[r2SCAN] BaSrNH [#8], -1% biaxial strain in the (010) plane: longest distance from N to its first shell of neighbours = 2.734 Å, strain normal to the (010) plane = 0.526 %
[PBEsol] SrAgBi [#187]: elastic Debye temperature = 177.6 K
[r2SCAN] Ga₄Al₃SbAs₆ [#160]: volume = 23.7 Å³ per atom
[HSE06] ZrFe₆Ge₄Si₂ [#191]: calculated band gap = 0.00 eV
[PBEsol] Y₂Ge₂O₇ [#96] (remark: without LO-TO splitting): highest zone-center phonon frequency = 857 cm⁻¹
[PBEsol] Ba2CoZnO2S2 [P3m1]: volume = 20.2 Å³ per atom
[HSE06] AuIn [Pnma]: volume = 21.2 Å³ per atom
[MACE-MPA-0 (machine-learned potential)] LaLuO₃ [#156]: lowest optical phonon at the zone centre (negative if imaginary) = 81.33 cm⁻¹